crystal	symmetry	theory	result
Hf2Rh5AlB2	P4/mbm	DFT-r2SCAN	mean Bader basin volume (Hf) 12.2 Å³; mean Bader basin volume (Rh) 17.4 Å³; mean Bader basin volume (Al) 6.4 Å³; mean Bader basin volume (B) 7.7 Å³
Cs3F6K2Rb	C2/m	DFT-r2SCAN	mean Bader basin volume (Cs) 34.4 Å³; mean Bader basin volume (Rb) 26.3 Å³; mean Bader basin volume (K) 20.6 Å³; mean Bader basin volume (F) 18.3 Å³